Q: What does PBEsol give for Zn-W co-doped h-BN-like AlN (25% Zn, 8.33% W of cation sites), constrained to be planar (zero stress, one Al32Zn12W4N48 special quasirandom structure (SQS)) (remark: not checked against measurements; an electronic state is unsure; a structure has almost no gap, so the k-mesh may be too coarse)?
A: The relative energy with respect to the wurtzite phase is 177.3 meV per formula unit.